[PET-MAD-S 1.6 (machine-learned potential)] BaTaO3 (Pm-3m): mean atomic volume = 14 Å³ per atom
[PET-OMAD-S (machine-learned potential)] In5Ga3P3Sb5 (Pm): Debye temperature derived from elastic moduli = 223.0 K
[PET-OMat-S (machine-learned potential)] Fe₂Pt₃Ni₃ (#99), (001) in-plane biaxial strain of -2%: mean atomic volume = 13 Å³ per atom
[DFT (PBE)] α-CuInSe₂, +4.5% axial strain along [110] at fixed cross-section: mean nearest-neighbour distance = 2.526 Å, min. Cu–1NN distance = 2.477 Å, longest Cu bond length in the first coordination shell = 2.507 Å
[GFN1-xTB (tight binding)] ordered CoGe₀.₂₅Si₀.₇₅ (#146): mean atomic volume = 12 Å³ per atom
[MACE-MPA-0 (machine-learned potential)] TaW2MoN4 (P-3m1): lowest zone-center optical phonon frequency (negative if imaginary) = 77.00 cm⁻¹
[DFT-LDA] Ca3Ag3PAs2 (P-6): formation enthalpy = -0.9 eV/atom
[DFT (PBEsol)] Sr₂HfMnO₆ (#123), P = 20 GPa (remark: not the ground state): mean atomic volume = 11 Å³ per atom
[DFT (PBE)] MgSb2O6 (P42/mnm): lowest zone-center optical phonon frequency (negative if imaginary) = 108.2 cm⁻¹
[DFT (PBEsol)] GaLu3O6 (R3), on the lattice of GaSc3O6 (remark: doubtful): hole effective mass m_h* harmonically averaged over directions = 3.660 m₀
[SCAN] Hg2AsBr (R3m): calculated VBM–CBM gap = 0.0 eV
[DFT (PBE)] Mn₆Ga₅Si₂ (#189): length of lattice vector a = 6.426 Å, unit-cell parameter c = 5.546 Å
[MACE-MPA-0 (machine-learned potential)] BaSrIrO₄ (#107), -4.5% axial strain along [100] at fixed cross-section: energy relative to the unstrained structure = 19.96 meV/atom, uniaxial stress (tension positive) = -10.51 GPa
[DFT (PBEsol)] L12 FePt₃ (remark: not the ground state): D(E) averaged from about 0.2 eV below to about 0.2 eV above E_F = 1.120 states/eV per atom, spin polarization near E_F = -39.47 %, Hill-averaged shear modulus G_H = 99.82 GPa, E_Hill = 265.4 GPa, stiffness matrix element C11 = 358.2 GPa, stiffness matrix element C12 = 209.7 GPa
[PBE0] ordered CdS₀.₅Se₀.₅ (#8), (100) in-plane biaxial strain of +1%: calculated VBM–CBM gap = 2.3 eV
[DFT (PBEsol)] CdTiO₃ (#161): formation enthalpy = -2.3 eV/atom [measured: CdTiO3 (hexagonal, R-3): formation enthalpy -1186.6 kJ/mol (298 K)]
[DFT (PBE)] RuIr3O8 (Cmmm): formation enthalpy = -0.9 eV/atom
[r2SCAN meta-GGA] PbTe (#194) (remark: doubtful): effective mass of electrons = 1.09 m₀ [measured: PbTe (halite, Fm-3m): electron mass 0.21 m_e (density-of-states)]
[DFT (PBEsol)] Mg₂Te₃O₈ (#15): hole effective mass m_h* harmonically averaged over directions = 1.379 m₀
[PBE0@PBE] Al₃SbAs₂O₁₂ (#5): calculated VBM–CBM gap = 5.8 eV
[r2SCAN meta-GGA] WC-type NbN, P = 10 GPa: D(E) averaged from about 0.2 eV below to about 0.2 eV above E_F = 0.087 states/eV per atom
[r2SCAN meta-GGA] white tin (Sn): D(E) averaged from about 0.2 eV below to about 0.2 eV above E_F = 0.445 states/eV per atom, Fermi velocity averaged over the Fermi surface = 13.34 10⁵ m/s, total energy with respect to the diamond structure = 117.9 meV/atom
[DFT (PBEsol)] ZrSnS₂Se₂, free-standing 2D crystal, isotropic in-plane strain of -1.5% (remark: doubtful): work function Φ = 5.9 eV
[r2SCAN meta-GGA] Fe₂Ni (#139): net magnetic moment μ = 2.1 μ_B/atom
[r2SCAN meta-GGA] WMo₂N₃ (#164): mean atomic volume = 10 Å³ per atom
[DFT (PBEsol)] ZrNbTi₂Si₄ (#25), P = 10 GPa: D(E) averaged from about 0.2 eV below to about 0.2 eV above E_F = 0.515 states/eV per atom
[DFT-LDA] dhcp Al, P = 3 GPa (remark: without LO-TO splitting): top zone-centre optical mode = 348 cm⁻¹
[SevenNet-0 (machine-learned potential)] KLaTi2O6 (Amm2): mean atomic volume = 12 Å³ per atom
[DFT (PBE)] HfSiC2 (P3m1): hole effective mass m_h* harmonically averaged over directions = 0.500 m₀
[DFT (PBE)] Pb₂GaVO₆ (#123): calculated VBM–CBM gap = 0.0 eV
[DFT (PBE)] ZrVN2 (P-6m2): stiffness matrix element C33 = 560.2 GPa, stiffness matrix element C44 = 104.9 GPa, isotropically averaged Drude plasma energy = 3.538 eV, basal-plane Drude plasma energy ħω_p = 3.574 eV, c-axis unscreened plasma energy = 3.464 eV, bulk resistivity × MFP, directional mean = 12.76 10⁻¹⁶ Ω m²
[r2SCAN meta-GGA] MgZnSi₂O₆ (#8) (remark: doubtful: it includes the strain energy of another functional's geometry): formation enthalpy = -2.8 eV/atom